Simulation summary

According to r²SCAN+rVV10, neutral Mn on the Y site in Mn2YB2 (I4/mmm, no. 139) (25-atom cell, from the pure elements) has an E_form of 2.60 eV. According to PET-OMat-S (machine-learned potential), a neutral vacancy on the Cu sublattice (next to 12 Cu) in Cu7Si (Fm-3m, no. 225) (32-atom cell, Si-rich) has an E_form of 0.66 eV.